DFT results

Q: What does HSE06 give for Co6 Nb1 Ni3 Ti2 in #160 (under biaxial strain of -1% in the (11-20) plane) (remark: doubtful: the average over energy may be far from the value at the Fermi level itself, and can even change the other way)?
A: The average DOS within approximately ±0.4 eV of the Fermi level is 0.481 states/eV per atom.

Task: estimate the WC result for Al3 As4 Ga2 P1 in #44.
Answer: formation energy from the elements -0.43 eV atom⁻¹